DFT results

GGA-PBEsol predicts that Ta2VFe3 in R-3m (+1.5% biaxial strain in the (0001) plane) has a density of states within about 0.2 eV of the Fermi level of 1.284 states/eV per atom, a spin polarisation near the Fermi level of -5.55 %, a largest spin moment on one atom of 0.699 μB, an orbital moment of the most magnetic element of 0.065 μB, an energy relative to the unstrained cell of 7.291 meV/atom and a mean in-plane stress, positive in tension of 6.006 GPa.
TM gives LaPtAlGe in Cmcm (remark: doubtful: it includes the strain energy of another functional's geometry) a formation energy of -1.01 eV per atom.
WC predicts that Ca2CdH6 in I4/mmm has a volume of 10.9 Å³ per atom.
r²SCAN+D3(BJ) gives PtTaSSe$_3$ in P3m1 a density of states within about 0.2 eV of the Fermi level of 0.362 states/eV per atom, a shear modulus (Hill average) of 24.91 GPa, a Young's modulus (Hill average) of 62.52 GPa, an elastic constant C11 of 142.6 GPa, an elastic constant C12 of 43.87 GPa and an elastic constant C13 of 17.92 GPa.